Relaxed structures from a DFT study of an O vacancy near the interface of SiO2 on GaN(1-100)

They can include metastable forms and reference structures, such as a clean host or a free molecule. Learned potentials proposed many of the starting structures, and made any amorphous part.

A periodic cell (Ga80H4N80O69Si35, charge +1, net moment 1 μB), relaxed in r2SCAN:
268
Lattice="12.7344 0 0 0 10.3688 0 -0.7418 0.9081 25.2844" pbc="T T T"
N 10.877 4.714 0.401
Ga 10.898 2.741 0.601
N 4.553 4.833 0.604
Ga 1.384 8.043 0.612
N 1.46 10.032 0.593
Ga 1.399 2.793 0.684
N 7.69 4.609 0.676
N 1.383 4.746 0.665
Ga 10.919 7.94 0.653
Ga 7.728 8.014 0.689
N 10.846 9.897 0.656
Ga 4.586 2.878 0.801
Ga 4.541 8.052 0.793
N 4.621 10.009 0.822
Ga 7.725 2.699 0.946
N 7.697 9.985 0.898
Ga 12.519 0.241 1.5
Ga 9.318 5.364 1.538
Ga 12.472 5.424 1.468
N 12.506 2.191 1.573
Ga 6.151 5.422 1.639
Ga 2.957 5.476 1.591
N 9.33 7.312 1.625
N 12.537 7.377 1.583
Ga 9.341 0.215 1.732
Ga 2.985 0.278 1.692
N 2.976 2.228 1.682
N 9.399 2.16 1.729
N 2.913 7.418 1.67
N 6.148 7.365 1.678
Ga 6.145 0.261 1.837
N 6.106 2.201 1.832
N 12.502 4.785 3.346
Ga 12.51 2.823 3.417
N 2.969 4.807 3.431
N 9.344 4.774 3.411
Ga 12.528 8.006 3.423
N 12.529 9.97 3.375
Ga 9.371 2.822 3.525
Ga 2.965 2.851 3.504
N 6.148 4.799 3.485
Ga 2.939 8.021 3.501
Ga 6.154 7.995 3.52
Ga 9.346 7.969 3.466
N 9.351 9.927 3.53
N 2.966 9.979 3.499
Ga 6.147 2.849 3.608
N 6.149 9.944 3.611
Ga 1.35 5.426 4.339
Ga 10.943 5.418 4.343
Ga 1.353 0.247 4.373
Ga 10.964 0.222 4.383
N 1.355 2.204 4.384
N 10.963 2.179 4.415
Ga 4.545 5.439 4.399
Ga 7.765 5.419 4.386
N 1.352 7.378 4.413
N 4.537 7.384 4.425
N 7.759 7.363 4.42
N 10.955 7.367 4.388
Ga 4.54 0.244 4.459
Ga 7.769 0.225 4.457
N 4.535 2.199 4.461
N 7.774 2.185 4.451
Ga 1.366 2.834 6.223
Ga 10.949 2.827 6.241
N 1.368 4.789 6.195
N 4.563 4.793 6.241
N 7.769 4.783 6.231
N 10.944 4.784 6.2
Ga 1.373 8.015 6.25
Ga 10.96 8.006 6.233
N 1.372 9.971 6.217
N 10.958 9.96 6.227
Ga 4.555 2.839 6.277
Ga 7.774 2.829 6.274
Ga 4.549 8.015 6.266
Ga 7.762 8.007 6.257
N 4.549 9.965 6.278
N 7.765 9.959 6.282
Ga 2.955 5.43 7.14
Ga 6.172 5.425 7.149
N -0.209 2.19 7.171
N 2.952 2.194 7.157
N 6.167 2.193 7.167
N 9.367 2.19 7.192
Ga 9.365 5.418 7.153
Ga 12.523 5.424 7.15
N -0.196 7.376 7.209
N 2.955 7.382 7.205
N 6.152 7.375 7.168
N 9.37 7.37 7.159
Ga -0.201 10.602 7.162
Ga 2.951 10.607 7.165
Ga 6.155 10.605 7.163
Ga 9.371 10.602 7.16
Ga -0.211 2.834 8.995
Ga 2.966 2.836 8.977
Ga 6.178 2.838 8.991
Ga 9.364 2.831 9.028
N -0.208 4.791 9.002
N 2.965 4.793 8.981
N 6.187 4.791 8.994
N 9.372 4.781 9.003
Ga 6.153 8.014 9.002
Ga 9.382 8.014 8.986
N -0.195 9.963 9
N 2.962 9.969 9
N 6.154 9.964 8.99
N 9.369 9.97 8.998
Ga -0.173 8.014 9.058
Ga 2.963 8.023 9.056
N 1.378 2.177 9.893
N 4.576 2.184 9.87
Ga 4.576 5.44 9.873
Ga 7.787 5.406 9.933
Ga 1.382 5.451 9.917
N 7.776 7.357 9.862
Ga 1.387 10.579 9.945
Ga 4.559 10.593 9.909
Ga 7.75 10.62 9.873
Ga 10.959 10.608 9.92
N 7.757 2.207 9.95
N 10.953 2.2 9.975
Ga 10.944 5.409 9.961
N 4.56 7.39 9.979
N 10.961 7.363 9.96
N 1.409 7.397 10.089
Ga 7.786 8.029 11.643
Ga 4.576 2.847 11.66
Ga 1.399 2.866 11.668
N 1.379 4.83 11.739
N 4.591 4.804 11.682
N 4.541 9.964 11.737
N 7.737 9.974 11.677
N 10.965 9.957 11.743
Ga 7.741 2.835 11.799
Ga 10.968 2.847 11.813
N 7.818 4.777 11.802
N 10.933 4.793 11.829
Ga 4.59 8.029 11.834
Ga 10.965 8.006 11.775
N 1.396 9.941 11.777
Ga 1.422 8.018 12.01
N 2.981 2.239 12.553
Ga 3.011 5.422 12.643
N 6.261 7.334 12.612
Ga 9.333 10.58 12.597
N -0.14 2.145 12.711
N 6.121 2.142 12.708
N 9.355 2.146 12.66
Ga 6.175 5.378 12.653
N 9.332 7.418 12.664
Ga -0.186 10.537 12.72
Ga 6.151 10.543 12.664
Ga 2.977 10.62 12.732
Ga -0.192 5.379 12.763
Ga 9.364 5.437 12.826
N -0.234 7.33 12.917
N 3.111 7.379 13.094
H 9.336 2.429 13.642
Si 2.99 2.897 14.184
O 6.1 4.409 14.2
O 2.995 4.483 14.166
O 6.105 9.537 14.195
O 9.173 9.782 14.205
H 2.869 10.311 14.212
Si 0.144 2.805 14.305
Si 5.84 2.838 14.312
O -0.137 4.373 14.295
Si 6.377 7.963 14.256
Si 9.218 8.185 14.264
O -0.233 9.615 14.308
Si 12.145 8.067 14.518
O 9.521 4.991 14.62
O 4.363 2.372 14.844
O 1.613 2.382 14.874
O 5.21 7.072 14.946
Si 3.637 7.491 14.857
O 7.833 7.594 14.899
O 10.6 7.749 14.959
O 11.897 1.968 15.303
O 6.79 2.123 15.379
O 3.703 8.931 15.653
O 2.816 6.491 15.823
O 0.14 7.334 15.757
Si 9.46 4.752 16.201
O 8.161 3.914 16.61
Si 11.404 2.391 16.745
O 10.726 3.812 16.74
Si 7.296 2.597 16.826
O 8.145 1.302 17.251
O 9.505 5.968 17.254
Si 3.897 9.188 17.25
Si 2.761 6.454 17.448
Si 0.065 7.551 17.367
O 10.743 1.142 17.472
O 0.385 9.132 17.54
O 2.784 10.325 17.603
O 1.222 6.567 17.941
O 6.234 2.945 17.978
O 3.57 7.759 17.958
O 5.281 9.633 17.982
O 3.424 5.135 18.103
O 11.456 7.27 18.201
Si 9.319 1.052 18.279
Si 1.429 9.98 18.404
Si 10.076 6.553 18.649
Si 0.345 2.522 18.817
O 1.564 3.509 18.815
O 0.713 0.992 18.855
O 9.183 9.978 18.886
Si 3.039 4.053 19.241
O 8.919 7.506 19.234
O 4.068 2.824 19.301
O 9.348 2.25 19.366
Si 5.665 2.58 19.446
Si 5.609 9.86 19.583
O 11.883 2.981 19.744
O 1.794 9.126 19.689
O 5.968 1.047 19.798
O 10.391 5.557 19.913
Si 8.562 8.908 19.916
O 6.949 9.049 20.043
Si 10.526 2.401 20.472
O 4.302 9.526 20.501
O 6.324 3.441 20.651
O 2.974 4.665 20.727
O 3.212 7.205 20.805
Si 2.887 8.771 20.814
O 10.894 0.923 20.958
O 8.102 5.325 21.131
O 5.367 5.785 21.164
Si 9.704 5.097 21.325
O 9.397 9.119 21.3
O 10.05 3.512 21.515
Si 6.613 4.789 21.501
Si 3.767 5.867 21.469
O 12.056 8.995 21.772
Si 10.716 9.921 21.831
O 2.062 9.108 22.147
O 10.315 5.798 22.678
Si 0.584 9.284 22.795
O 6.629 4.662 23.12
O 3.403 5.814 23.055
O 0.341 10.88 23.088
O 10.565 10.466 23.331
O 2.638 0.891 23.836
O 8.222 11.046 23.822
O 8.233 6.567 23.905
O 5.437 11.084 23.881
Si 9.84 6.476 24.092
O 5.589 6.794 24.079
Si 6.858 5.827 24.224
O 0.525 8.429 24.157
Si 9.746 1.052 24.306
Si 1.103 1.289 24.258
Si 3.999 6.615 24.333
O 10.088 2.617 24.367
O 0.789 2.852 24.359
O 10.38 7.948 24.35
Si 6.869 1.178 24.543
Si 4.037 1.304 24.5
O 4.079 2.901 24.538
O 3.455 8.101 24.504
H 7.025 8.706 24.467
O 6.973 2.753 24.658
H 0.675 5.993 24.983

A periodic cell (Ga80H4N80O69Si35, charge +1, net moment 1 μB), relaxed in r2SCAN:
268
Lattice="12.7344 0 0 0 10.3688 0 -0.7418 0.9081 25.2844" pbc="T T T"
N 10.878 4.713 0.403
Ga 10.9 2.74 0.602
N 4.553 4.838 0.602
Ga 1.387 8.046 0.609
N 1.462 10.036 0.592
Ga 1.401 2.796 0.685
N 7.69 4.612 0.678
N 1.385 4.749 0.666
Ga 10.921 7.94 0.652
Ga 7.731 8.017 0.69
N 10.848 9.897 0.659
Ga 4.588 2.882 0.802
Ga 4.543 8.057 0.794
N 4.623 10.013 0.822
Ga 7.727 2.701 0.947
N 7.699 9.989 0.898
Ga 12.521 0.242 1.501
Ga 9.32 5.366 1.539
Ga 12.473 5.426 1.469
N 12.509 2.193 1.575
Ga 6.151 5.426 1.639
Ga 2.958 5.479 1.591
N 9.332 7.314 1.625
N 12.54 7.379 1.581
Ga 9.342 0.216 1.733
Ga 2.987 0.281 1.692
N 2.978 2.232 1.683
N 9.401 2.162 1.73
N 2.915 7.422 1.67
N 6.151 7.369 1.678
Ga 6.147 0.264 1.838
N 6.108 2.204 1.832
N 12.503 4.788 3.347
Ga 12.512 2.825 3.418
N 2.971 4.81 3.432
N 9.345 4.776 3.413
Ga 12.53 8.008 3.423
N 12.531 9.972 3.376
Ga 9.373 2.824 3.526
Ga 2.967 2.854 3.505
N 6.149 4.802 3.485
Ga 2.941 8.024 3.502
Ga 6.156 7.997 3.52
Ga 9.348 7.971 3.466
N 9.352 9.929 3.531
N 2.968 9.982 3.499
Ga 6.149 2.852 3.608
N 6.151 9.947 3.611
Ga 1.352 5.429 4.34
Ga 10.944 5.42 4.344
Ga 1.355 0.25 4.374
Ga 10.966 0.224 4.383
N 1.358 2.207 4.385
N 10.964 2.182 4.416
Ga 4.547 5.442 4.4
Ga 7.766 5.422 4.386
N 1.354 7.38 4.413
N 4.539 7.387 4.425
N 7.761 7.366 4.42
N 10.956 7.37 4.388
Ga 4.542 0.247 4.459
Ga 7.771 0.228 4.458
N 4.537 2.202 4.462
N 7.776 2.188 4.452
Ga 1.368 2.837 6.223
Ga 10.95 2.83 6.242
N 1.37 4.792 6.197
N 4.566 4.796 6.242
N 7.77 4.785 6.232
N 10.945 4.786 6.201
Ga 1.374 8.018 6.25
Ga 10.961 8.009 6.233
N 1.374 9.974 6.218
N 10.959 9.963 6.228
Ga 4.557 2.842 6.277
Ga 7.775 2.831 6.275
Ga 4.551 8.018 6.266
Ga 7.764 8.009 6.257
N 4.551 9.968 6.279
N 7.766 9.961 6.283
Ga -0.21 5.427 7.15
Ga 2.959 5.433 7.141
N -0.207 2.193 7.171
N 2.954 2.197 7.158
N 6.169 2.195 7.169
N 9.368 2.193 7.193
Ga 6.174 5.427 7.15
Ga 9.366 5.421 7.154
N -0.195 7.379 7.208
N 2.957 7.385 7.205
N 6.154 7.378 7.169
N 9.371 7.373 7.159
Ga -0.2 10.606 7.162
Ga 2.953 10.61 7.165
Ga 6.157 10.607 7.164
Ga 9.372 10.605 7.161
Ga -0.21 2.838 8.995
Ga 2.97 2.839 8.977
Ga 6.181 2.84 8.993
Ga 9.364 2.834 9.03
N -0.207 4.795 9.002
N 2.97 4.796 8.982
N 6.19 4.793 8.996
N 9.372 4.784 9.004
Ga 6.155 8.017 9.004
Ga 9.381 8.017 8.986
N -0.195 9.967 9
N 2.963 9.972 9
N 6.155 9.966 8.992
N 9.369 9.973 8.998
Ga -0.173 8.018 9.057
Ga 2.965 8.026 9.056
N 1.38 2.181 9.892
N 4.579 2.187 9.873
Ga 4.581 5.441 9.877
Ga 7.788 5.408 9.937
Ga 1.386 5.456 9.912
N 7.777 7.359 9.865
Ga 1.388 10.584 9.943
Ga 4.56 10.596 9.91
Ga 7.751 10.622 9.876
Ga 10.959 10.612 9.919
N 7.759 2.21 9.954
N 10.955 2.204 9.975
Ga 10.944 5.413 9.96
N 4.561 7.391 9.98
N 10.961 7.367 9.96
N 1.409 7.402 10.086
Ga 7.785 8.029 11.647
Ga 4.581 2.848 11.665
Ga 1.402 2.871 11.665
N 1.384 4.835 11.732
N 4.599 4.804 11.689
N 4.541 9.966 11.738
N 7.737 9.975 11.68
N 10.963 9.962 11.742
Ga 7.743 2.836 11.804
Ga 10.969 2.851 11.813
N 7.82 4.779 11.808
N 10.933 4.798 11.83
Ga 4.591 8.03 11.834
Ga 10.962 8.012 11.773
N 1.396 9.947 11.775
Ga 1.422 8.024 12.004
N 2.983 2.244 12.553
Ga 3.013 5.425 12.639
N 6.261 7.332 12.616
Ga 9.334 10.583 12.6
N 6.124 2.141 12.717
N 9.358 2.149 12.664
N -0.137 2.152 12.707
Ga 6.18 5.374 12.668
N 9.331 7.419 12.667
Ga -0.187 10.545 12.716
Ga 6.15 10.543 12.666
Ga 2.976 10.625 12.731
Ga -0.187 5.391 12.75
Ga 9.367 5.439 12.832
N -0.236 7.341 12.91
N 3.108 7.381 13.087
H 9.34 2.431 13.646
Si 2.994 2.902 14.184
O 6.132 4.398 14.219
O 3.011 4.488 14.164
O 6.1 9.538 14.197
O 9.172 9.783 14.207
H 2.861 10.321 14.211
Si 0.149 2.822 14.297
Si 5.848 2.828 14.326
O -0.117 4.391 14.279
Si 6.372 7.963 14.26
Si 9.215 8.185 14.268
O -0.245 9.627 14.305
Si 12.141 8.077 14.511
O 9.506 5 14.633
O 4.363 2.375 14.848
Si 3.626 7.491 14.848
O 1.614 2.392 14.873
O 5.201 7.071 14.945
O 7.829 7.597 14.902
O 10.599 7.748 14.961
O 11.887 2.008 15.298
O 6.777 2.087 15.396
O 3.687 8.932 15.636
O 0.149 7.353 15.744
O 2.796 6.496 15.813
Si 9.517 4.716 16.208
O 8.432 3.603 16.593
Si 11.407 2.477 16.733
O 10.929 3.986 16.726
Si 7.312 2.501 16.847
Si 3.854 9.197 17.234
O 9.347 5.894 17.295
O 7.964 1.13 17.384
O 10.606 1.269 17.374
Si 2.727 6.463 17.435
Si 0.021 7.528 17.357
O 0.305 9.108 17.594
O 2.713 10.316 17.56
O 1.188 6.562 17.934
O 3.532 7.77 17.947
O 6.287 3.039 17.968
O 5.233 9.659 17.96
O 3.386 5.144 18.088
O 11.386 7.187 18.118
Si 9.27 1.022 18.28
Si 1.381 9.972 18.401
Si 10.013 6.51 18.64
O 0.659 0.987 18.841
Si 0.317 2.523 18.818
O 1.546 3.498 18.852
O 9.331 9.934 18.881
Si 3.026 4.066 19.234
O 8.891 7.491 19.243
O 4.077 2.857 19.251
O 9.292 2.202 19.39
Si 5.674 2.628 19.414
Si 5.608 9.898 19.549
O 11.831 2.977 19.715
O 1.802 9.153 19.69
O 5.95 1.089 19.751
O 10.369 5.542 19.913
Si 8.593 8.918 19.899
O 6.981 9.123 19.977
Si 10.49 2.386 20.47
O 4.322 9.538 20.492
O 6.309 3.466 20.647
O 2.985 4.678 20.721
O 3.211 7.223 20.798
Si 2.901 8.792 20.808
O 10.897 0.928 20.976
O 8.093 5.337 21.145
O 5.369 5.814 21.167
Si 9.692 5.09 21.331
O 9.397 9.119 21.304
O 10.023 3.502 21.513
Si 6.603 4.805 21.506
Si 3.768 5.886 21.464
O 12.063 8.999 21.77
Si 10.719 9.919 21.837
O 2.075 9.126 22.144
O 10.315 5.787 22.681
Si 0.594 9.292 22.792
O 6.612 4.667 23.124
O 3.403 5.829 23.051
O 0.344 10.887 23.087
O 10.568 10.454 23.34
O 2.64 0.898 23.837
O 8.226 11.048 23.821
O 8.234 6.562 23.905
O 5.44 11.088 23.881
Si 9.841 6.471 24.093
O 5.59 6.803 24.084
Si 6.855 5.831 24.227
O 0.534 8.436 24.152
Si 9.751 1.05 24.308
Si 1.105 1.294 24.258
Si 3.999 6.623 24.332
O 10.096 2.615 24.368
O 0.792 2.858 24.36
O 10.383 7.942 24.351
Si 6.873 1.182 24.543
Si 4.04 1.309 24.501
O 4.084 2.906 24.54
O 3.455 8.109 24.505
H 7.033 8.71 24.467
O 6.981 2.757 24.657
H 0.676 5.995 24.984

A periodic cell (Ga80H4N80O69Si35, charge +1, net moment 1 μB), relaxed in r2SCAN:
268
Lattice="12.7344 0 0 0 10.3688 0 -0.7418 0.9081 25.2844" pbc="T T T"
N 10.892 4.734 0.41
Ga 10.897 2.754 0.6
N 4.563 4.819 0.596
Ga 1.378 8.034 0.604
N 10.848 9.911 0.633
N 1.457 10.022 0.587
Ga 1.399 2.786 0.673
N 7.709 4.609 0.68
N 1.385 4.741 0.662
Ga 7.727 8.015 0.691
Ga 10.918 7.958 0.671
Ga 4.585 2.866 0.796
Ga 4.54 8.036 0.775
N 4.616 9.996 0.817
Ga 7.723 2.698 0.946
N 7.693 9.985 0.9
Ga 12.518 0.243 1.492
Ga 9.327 5.371 1.546
Ga 12.479 5.428 1.477
N 12.505 2.193 1.568
Ga 6.156 5.416 1.634
Ga 2.964 5.467 1.581
N 9.329 7.319 1.631
N 12.537 7.38 1.591
Ga 9.34 0.219 1.724
Ga 2.981 0.269 1.685
N 2.972 2.221 1.678
N 9.398 2.164 1.727
N 2.913 7.41 1.659
N 6.146 7.359 1.674
Ga 6.138 0.256 1.834
N 6.102 2.197 1.832
Ga 12.506 2.822 3.415
N 2.965 4.803 3.426
N 9.34 4.776 3.418
N 12.499 4.785 3.352
Ga 12.525 8.007 3.428
N 12.521 9.972 3.37
Ga 2.959 2.847 3.499
Ga 9.363 2.823 3.526
N 6.143 4.796 3.483
Ga 2.936 8.016 3.492
Ga 6.146 7.991 3.515
Ga 9.339 7.972 3.471
N 9.345 9.93 3.525
N 2.958 9.974 3.495
Ga 6.138 2.847 3.607
N 6.14 9.941 3.608
Ga 1.349 5.424 4.34
Ga 10.939 5.419 4.348
Ga 1.348 0.245 4.37
Ga 10.957 0.224 4.38
N 1.351 2.202 4.383
N 10.956 2.181 4.414
Ga 4.539 5.436 4.398
Ga 7.756 5.419 4.388
N 1.351 7.376 4.413
N 4.53 7.381 4.423
N 7.75 7.363 4.421
N 10.949 7.369 4.391
Ga 4.531 0.241 4.456
Ga 7.76 0.225 4.453
N 4.527 2.196 4.462
N 7.765 2.185 4.452
Ga 1.358 2.832 6.223
Ga 10.937 2.828 6.241
N 1.361 4.788 6.198
N 4.55 4.791 6.243
N 7.751 4.782 6.236
N 10.932 4.784 6.205
Ga 1.366 8.014 6.249
Ga 10.949 8.006 6.234
N 1.363 9.97 6.215
N 10.945 9.961 6.225
Ga 4.542 2.837 6.279
Ga 7.756 2.828 6.276
Ga 4.537 8.012 6.265
Ga 7.748 8.006 6.257
N 4.536 9.963 6.276
N 7.75 9.959 6.279
Ga 2.945 5.428 7.149
N 2.942 2.193 7.166
N 6.151 2.192 7.177
N 9.35 2.19 7.189
N 12.516 2.19 7.169
Ga 6.154 5.423 7.157
Ga 9.349 5.418 7.153
Ga 12.515 5.423 7.151
N -0.204 7.375 7.207
N 2.945 7.38 7.21
N 6.138 7.373 7.172
N 9.357 7.37 7.157
Ga 2.94 10.606 7.166
Ga 6.14 10.603 7.164
Ga 9.356 10.603 7.155
Ga 12.523 10.602 7.157
Ga -0.223 2.834 8.993
Ga 2.951 2.835 8.989
Ga 6.15 2.837 9.003
Ga 9.338 2.833 9.024
N -0.219 4.79 9.003
N 2.95 4.792 8.994
N 6.158 4.79 9.007
N 9.347 4.782 9.004
Ga 6.133 8.012 9.005
Ga 9.363 8.014 8.983
N -0.209 9.963 8.995
N 2.948 9.967 9.001
N 6.133 9.963 8.993
N 9.347 9.97 8.992
Ga -0.184 8.013 9.055
Ga 2.95 8.02 9.062
N 1.362 2.179 9.901
N 4.554 2.186 9.903
Ga 1.367 5.448 9.933
Ga 4.551 5.433 9.903
Ga 7.76 5.405 9.936
Ga 10.928 5.411 9.947
N 7.757 7.356 9.862
Ga 1.372 10.581 9.941
Ga 4.54 10.593 9.918
Ga 7.73 10.622 9.87
Ga 10.941 10.608 9.905
N 7.732 2.209 9.959
N 10.931 2.199 9.954
N 4.544 7.385 9.992
N 10.946 7.365 9.951
N 1.394 7.394 10.09
Ga 7.763 8.033 11.64
Ga 4.537 2.842 11.705
Ga 1.373 2.866 11.683
N 4.557 4.8 11.725
N 4.52 9.96 11.746
N 7.714 9.978 11.674
N 10.943 9.956 11.727
Ga 7.703 2.836 11.809
Ga 10.94 2.849 11.782
N 1.36 4.831 11.759
N 7.781 4.779 11.812
N 10.907 4.797 11.81
Ga 4.571 8.022 11.845
Ga 10.954 8.009 11.763
N 1.377 9.934 11.768
Ga 1.407 8.012 12.01
N 9.328 2.148 12.639
N 2.939 2.225 12.593
N 6.249 7.333 12.625
Ga 9.317 10.581 12.58
N -0.179 2.143 12.673
Ga 2.98 5.412 12.708
Ga 6.147 5.371 12.688
N 9.316 7.439 12.652
Ga -0.209 10.54 12.694
Ga 6.129 10.542 12.663
Ga 2.947 10.607 12.738
N 6.093 2.134 12.758
Ga -0.223 5.369 12.772
Ga 9.344 5.46 12.788
N -0.252 7.326 12.911
N 3.101 7.389 13.114
H 9.336 2.437 13.616
Si 2.894 2.856 14.24
O 2.894 4.445 14.219
O 6.054 4.389 14.237
O 6.117 9.553 14.203
O 9.167 9.802 14.204
H 2.83 10.282 14.215
Si 0 2.766 14.298
O -0.24 4.341 14.291
Si 6.377 7.976 14.263
Si 9.214 8.2 14.255
O -0.248 9.628 14.285
Si 5.793 2.819 14.366
Si 12.141 8.08 14.507
O 9.51 5.079 14.585
O 1.47 2.331 14.878
O 4.306 2.359 14.888
Si 3.639 7.554 14.877
O 7.835 7.611 14.904
O 5.206 7.102 14.962
O 10.595 7.771 14.952
O 11.55 1.927 15.097
O 6.797 2.135 15.452
O 0.147 7.361 15.742
O 3.733 8.992 15.682
O 2.811 6.551 15.823
Si 9.468 4.875 16.166
Si 10.742 2.217 16.426
O 8.038 4.193 16.549
O 10.628 3.784 16.634
Si 7.559 2.697 16.734
O 9.004 1.762 16.763
O 9.639 6.042 17.245
Si 0.131 7.643 17.346
Si 3.928 9.245 17.287
Si 2.787 6.507 17.451
O 0.482 9.217 17.458
O 11.086 1.162 17.605
O 2.84 10.382 17.682
O 1.253 6.639 17.941
O 3.638 7.791 17.955
O 5.309 9.705 18.035
O 3.462 5.191 18.067
O 6.907 2.441 18.157
O 11.52 7.439 18.2
Si 9.591 1.15 18.282
Si 1.455 10.027 18.446
Si 10.164 6.688 18.63
O 8.852 10.203 18.686
O 1.86 3.31 18.873
O 0.738 0.974 18.99
O 4.511 3 18.964
O 8.986 7.683 19.097
Si 3.276 4.018 19.157
O 9.533 2.37 19.314
Si 5.95 2.514 19.482
O 1.8 9.017 19.639
Si 5.576 9.849 19.658
Si 0.865 2.385 19.767
O 12.114 3.074 19.765
Si 8.528 9.037 19.806
O 10.462 5.737 19.923
O 5.884 1.019 20.044
O 6.934 9.033 20.057
Si 10.738 2.54 20.426
O 4.278 9.422 20.532
O 6.543 3.463 20.648
O 3.277 4.521 20.696
O 3.204 7.092 20.783
Si 2.857 8.66 20.79
O 11.007 1.021 20.896
O 8.204 5.43 21.13
O 9.435 9.316 21.116
O 5.498 5.826 21.169
Si 9.804 5.201 21.319
Si 3.887 5.81 21.449
O 10.169 3.62 21.463
Si 6.744 4.832 21.499
O 12.033 9.017 21.747
Si 10.758 10.028 21.758
O 2.028 9.015 22.119
O 10.384 5.867 22.699
Si 0.567 9.25 22.782
O 3.487 5.764 23.03
O 6.74 4.671 23.114
O 0.343 10.848 23.085
O 10.543 10.539 23.257
O 2.635 0.861 23.826
O 8.209 11.052 23.822
O 8.267 6.605 23.925
O 5.429 11.068 23.879
Si 9.873 6.517 24.11
O 5.619 6.78 24.082
Si 1.103 1.269 24.248
Si 6.903 5.837 24.229
O 0.506 8.406 24.152
Si 9.733 1.076 24.285
Si 4.026 6.588 24.318
O 10.059 2.645 24.359
O 0.785 2.833 24.351
O 10.395 7.994 24.363
Si 6.854 1.175 24.544
Si 4.029 1.289 24.493
O 4.059 2.885 24.533
O 3.464 8.069 24.489
H 7.021 8.712 24.469
O 6.934 2.75 24.66
H 0.67 5.995 24.983
